TaTiSi (P-62m), on the lattice of ZrTiSi; DFT (PBEsol); density of states within about 0.2 eV of the Fermi energy: 0.918 states/eV per atom
KNaMg2Bi2 (P4mm, tetragonal); PET-OMat-S (machine-learned potential); C44: 8.12 GPa; Poisson's ratio from the Hill-averaged bulk and shear moduli: 0.274; polycrystalline longitudinal elastic wave velocity vl: 2.717 km s⁻¹; shear sound speed (polycrystalline): 1.516 km s⁻¹; Debye temperature ΘD from the average sound velocity: 157.3 K